Calculated properties

| Crystal | Space group | Method | Energy of mixing from Hg2SeTe and Zn2SeTe in the I-42m structure [meV/atom] |
|---|---|---|---|
| ZnHgSeTe | #5 | PBEsol | 8.411 |